## SrCo2SiGe in I4mm
HSE results
remark: doubtful: a missing or small moment may come from starting with too little spin, or none
compression modulus: 83 GPa